Simulation summary

a free-standing (110) film of 2 cation layers cut from tetragonal (P42/nmc) ZrO2, indexed on a 3.6 × 3.6 × 5.2 Å cell, with 2 × (O replaced by 2 F) on each face per 26 Å² cell
functional: r2SCAN+rVV10
remark: not checked against measurements; the film left that phase as it relaxed, and what it became depends on the search
excess stress per surface in the direction of the 5.08 Å cell edge (positive values tensile): -0.44 N/m
excess stress per surface transverse to the 5.08 Å cell edge (positive values tensile): -2.24 N/m
magnitude of the excess stress σ_xy per face (x along the 5.08 Å cell edge): 0.00 N/m